DFT results

## scission of SiH2I* into SiHI* and H* on Si-terminated MnP-type RhSi(011) (cell axes ordered b < a < c)
RPBE//rev-vdW-DF2 results
remark: not checked against measurements
reaction energy with each species adsorbed separately: -0.09 eV

## O-precovered Ru(0001) (0.25 ML, hcp sites, 2×2), surface Ru atom (bonded to 9 Ru, and to F of the adsorbate; 1.2 Å below the adsorbate-free surface's top heavy atom) beside reacted hexafluorobutadiene (split into F (on Ru) and C4F5 (on O and Ru)), surface concentration Γ = 0.99 nm⁻²
RPBE ΔSCF on r2SCAN+rVV10 geometries results
remark: its lab check passed, but had no case like this; other products may be lower
E_B(Ru 3d5/2) (E_F = 0, calibrated to one experimental line): 279.71 eV
binding energy offset of the ruthenium 3d5/2 photoemission peak from the substrate's own peak: -0.28 eV